First-principles data

r²SCAN+rVV10 with HSE06 band edges gives the BaPd (010) (Cmcm)/CaO2 (001) (I4/mmm) interface (remark: this method failed a lab check: a barrier's change between two metals on one substrate) a φ_Bn of 1.76 eV and a φ_Bp of 3.35 eV. DFT (r2SCAN) predicts that crystalline W3Ir on an a-HfSiO4 substrate, with 4.5 interfacial O atoms per nm² (remark: a learned potential made the glass) has a work function of the separated electrode of 5.138 eV and an unrelaxed work of adhesion of 1.250 J/m2. r²SCAN+rVV10 gives I4/mmm In(101) on P-4m2 AlInAs2(112) [zincblende (110)] (remark: this method failed a lab check: work of separation) a work of separation of 0.72 J/m2. r²SCAN+rVV10 gives the Cu (111)/WO3 (010) (monoclinic tungsten trioxide type) interface an interface spacing of 1.35 Å. r²SCAN+rVV10 gives SrGa4 (112) (I4/mmm)/InGaAs2 (100) (P-4m2) [zincblende (110)] (remark: this method failed a lab check: work of separation) a work of separation of 1.05 J/m2. DFT (r2SCAN) gives crystalline Zr3HfN4 on amorphous Al2O3 with 2 O/nm² between them (remark: a learned potential made the glass; this method failed its lab check) a Φ_m,eff of 3.647 eV. r²SCAN+rVV10 predicts that YP (100) (Fm-3m)/Ni3Sn4 (001) (C2/m) has a work of separation of 1.29 J/m2, a closest atomic contact across the interface of 2.27 Å and a ΔΦ (YP relative to Ni3Sn4) of -0.38 eV. r²SCAN with hybrid band edges gives an a-Nd0.7Ta0.3O1.8/GaN stack (remark: a learned potential made the glass; this method failed a lab check: barrier for electrons; 4f levels left out) an electron tunneling barrier of 1.706 eV. r²SCAN+rVV10 gives I41md NbP(103) on F-43m BeSe(110) a closest atomic contact across the interface of 2.14 Å and a dipole potential step across the interface of 0.26 eV. r²SCAN+rVV10 predicts that Fm-3m PbTe(110) on P-4m2 InGaP2(112) [zincblende (110)] has a work of separation of 0.49 J/m2, a closest atomic contact across the interface of 2.50 Å and a dipole potential step across the interface of -0.67 eV. r²SCAN+rVV10 gives CoSi (110) (P2_13)/FeSe2 (101) (Pnnm) a closest atomic contact across the interface of 2.20 Å and a dipole potential step across the interface of 0.43 eV. DFT (r2SCAN) predicts that substitutional Si on the Al or Ga site at the AlN/GaN(0001) heterointerface (2.85×10¹⁴ cm⁻²) has a relative energy (Ga site in bulk-like GaN vs. main interface site) of -0.24 eV, an impurity energy on the gallium sublattice in the fifth atomic plane of GaN, referenced to the principal interfacial site of -0.11 eV, an energy of the impurity replacing Ga in the third atomic layer of GaN with respect to the main interface site of 0.00 eV, an energy on the Ga site in the first atomic layer of GaN relative to the main interface site of 0.13 eV, a site energy when replacing aluminum in the second atomic layer of AlN, with the main interface site taken as zero of 0.46 eV and a relative energy (Al site in bulk-like AlN vs. main interface site) of 0.51 eV. r²SCAN+rVV10 predicts that LaTaO4 (001) (P2_1/c)/MnS (100) (Fm-3m) has a work of separation of 0.85 J/m2, a closest atomic contact across the interface of 2.05 Å and a dipole potential step across the interface of -1.56 eV. r²SCAN+rVV10 predicts that La2O3 (0001) (P-3m1)/single-layer WSe2 (remark: this method missed its lab check) has a film material's bulk k-value (static, out-of-plane) of 24.9 and an ion-clamped dielectric constant of the film's bulk crystal perpendicular to the film plane of 4.42. r²SCAN with HSE06 band edges predicts that a LaRu2/InP (110) Schottky junction (remark: this method failed its lab check) has a φ_Bn of 0.27 eV and a φ_Bp of 1.06 eV. r²SCAN+rVV10 predicts that TaNi2 (001) (I4/mmm)/TiSi2 (111) (Fddd) has a work of separation of 4.19 J/m2, a closest atomic contact across the interface of 2.16 Å and a ΔΦ (TaNi2 relative to TiSi2) of 0.63 eV.